Simulation summary

Calculations on a parallel bilayer of SnS2 on H-MoTe2 midway between AbA BcA and AbA CaB stacking (sites lettered from the bottom, anions in capitals, strained to a common lattice) with rev-vdW-DF2 in Quantum ESPRESSO on VASP's geometries (remark: not checked against measurements; rough, as the gap is nearly or fully closed; sensitive to the choice of valence shells) yield an E_rel (reference: AbA BcA stacking) of 31.54 meV per unit cell.